| crystal | system | theory | remark | E_c − ε(−/+) [eV] |
|---|---|---|---|---|
| F on O's site in amorphous InGaZnO4 | at an O site originally bonded to Ga at 1.84 Å, Ga at 1.88 Å, Zn at 2.03 Å | hybrid DFT (HSE06) | a learned potential made the glass; not checked against measurements; one site in one model; one of its charges may have a lower form; includes a lasting rearrangement of the glass; in a larger cell the conduction band may take its electrons | -1.23 |